First-principles data

| crystal | space group | case | method | remark | highest zone-center phonon [cm-1] |
|---|---|---|---|---|---|
| L12 Pt3Sn | Pm-3m | at 6 GPa | PET-OMAD-S (machine-learned potential) | without LO-TO splitting | 185 |
| SrAlSiH | P3m1 | - | PET-OMAD-S (machine-learned potential) | without LO-TO splitting | 1179 |
| cubic Al$_{2}$AuCo | No. 225 | - | PET-OMat-S (machine-learned potential) | without LO-TO splitting | 276 |